DFT results

iron ruthenium silicide Fe4RuSi5 (R-3m), (11-20) face, nonmagnetic calculation / DFT (PBEsol) / E_surf 1.97 J m⁻²
ZnBe3Se4 (R3m) / HSE06 hybrid DFT / formation energy from the elements -0.88 eV atom⁻¹
C54 TiGe2 (Fddd) / r2SCAN meta-GGA / electrical resistivity due to phonon scattering at 300 K in the direction of highest conductivity (r²SCAN plus any spin-orbit coupling correction) 13.12 micro-ohm cm
PdFeSb2Te2 (P2_1) / r2SCAN meta-GGA (remark: the magnetic order is undecided) / magnetic moment 0.32 μ_B/atom
CuGaSi2As4 (I-42m), temperature: 600, bands: hse06, carriers: holes, doping: 19 / AMSET without the carriers' screening of phonons (r2SCAN's bands fitted to HSE06's, with spin-orbit coupling) / AMSET-calculated hole mobility μh at 600 K 323 cm² V⁻¹ s⁻¹ / AMSET-calculated p-type mobility at 600 K along the axis with the second-highest mobility 347 cm² V⁻¹ s⁻¹ / relative contribution of polar optical phonons to hole scattering in the pure crystal at 600 K 81 % / inverse hole lifetime due to polar phonons in the impurity-free crystal at 600 K 11.6 per ps / AMSET carrier mobility at a p-type doping level of 10¹⁹ cm⁻³ and T = 600 K 162 cm² V⁻¹ s⁻¹ / electrical conductivity σ computed with AMSET for 10¹⁹ cm⁻³ hole doping at 600 K 260 S/cm
rock salt GaAs (Fm-3m) / r2SCAN meta-GGA / density ρ 6.35 g/cm3 / E_compound − E_competing phases 419 meV atom⁻¹ / atomisation energy per atom 2.89 eV atom⁻¹ / DOS at EF 0.53 per eV per atom [experimental value: GaAs (F-43m): density = 5.31 g/cm³ (crystalline), cohesive energy = 146 kcal/mol]
Cd8ZrTi7O24 (R3) / r2SCANh / volume 11.4 Å³/atom
lanthanum cobalt iridium boride La2CoIrB2 (P2_1) / r2SCAN meta-GGA / electrical resistivity due to phonon scattering at 300 K in the direction of highest conductivity, calculated with r²SCAN 76.76 micro-ohm cm / resistivity anisotropy ρ_max/ρ_min (r2SCAN) 2.24 / ρph(77 K) from Ziman's formula with r2SCAN 16.23 micro-ohm cm / phonon-limited (1/ρ)(dρ/dT) at T = 300 K 0.395 % per K / Drude mean free time of electrons at 300 K from the r2SCAN functional 20.6 fs / ħω_p (r²SCAN) 1.53 eV
nickel zinc nitride Ni3ZnN (Cmcm) / r2SCAN with the coupling to phonons / r2SCAN electronic specific heat coefficient γ, including any spin-orbit correction 4.82 mJ/(mol K²)
RhNa9Si6O18 (R3c) / r2SCAN+rVV10 / formation energy from the elements -2.51 eV atom⁻¹
TaW2B (Cmcm) / DFT (PBEsol) / formation energy from the elements -0.43 eV atom⁻¹
CoBa2B6O12 (R-3) / r2SCAN+U / formation energy from the elements -2.76 eV atom⁻¹
HgSb4O11 (C2/c), temperature: 300 / Boltzmann equation in PET-MAD, on a structure that the potential relaxed and DFT didn't / mean lattice thermal conductivity κL at 300 K (BTE, machine learning potential) 5.55 W/mK / directionally averaged lattice thermal conductivity κL of the isotopically pure crystal at 300 K from the phonon BTE with an ML potential 5.60 W/mK / mode-averaged relative phonon linewidth ⟨Γ/ω⟩ (MLFF + BTE, 300 K) 1.34 % / ratio of coherences' conductivity κC to total lattice thermal conductivity at 300 K (Boltzmann equation, machine-learned force field) 6.08 % / 4ph share of the total scattering rate of heat-carrying phonons at 300 K (phonon BTE with an ML potential) 5.0 % / mean free path above which phonons carry half of the heat at 300 K (Boltzmann transport, machine-learned potential) 22.2 nm
chalcopyrite CuGaTe2 (I-42d), carriers: holes / a model fitted to full electron-phonon transport (PBEsol, on bands fitted to HSE06's, with spin-orbit coupling) / p-type PF_max (averaged over directions, model fitted to full electron-phonon matrix elements) 36 μW/(cm K²)
barium aluminum nitride Ba3AlN3 (P2_1/c) / r2SCAN meta-GGA / shear modulus μ 25 GPa / Young's modulus E 66 GPa
In3TlCd7Rb3Sb13 (Cm) / r2SCAN+rVV10 / volume 32.9 Å³/atom
olivine NiLiAsO4 / r2SCAN+U / largest local moment 1.72 Bohr magnetons / saturation magnetisation μ_0M_s 0.00 T / energy advantage of parallel spin alignment over the best alternative arrangement -14 meV per magnetic atom
silver copper oxide Ag2CuO4 (P2_1/c) / r2SCANh / volume 11.8 Å³/atom
aluminum niobium oxide AlNbO4 (I4_1md) / r2SCANh / calculated min. direct gap 3.50 eV / density ρ 4.98 g/cm3 / E_compound − E_competing phases 59 meV atom⁻¹
Be16BC7 (P4/mmm) / r2SCAN meta-GGA / volume 6.9 Å³/atom
ordered LiCd0.5Zn0.5Ga3As4 (Pmm2) / r2SCAN+rVV10 / formation energy from the elements -0.45 eV atom⁻¹
Ir3Rh2AgSb4Te8 (P-3) / r2SCAN+rVV10 / formation energy from the elements -0.39 eV atom⁻¹
zinc beryllium telluride ZnBeTe2 (I-42d) / r2SCAN+rVV10 / volume 25.1 Å³/atom
Cs2HfGe3O9 (P212121) / r2SCANh / calculated VBM–CBM gap 5.31 eV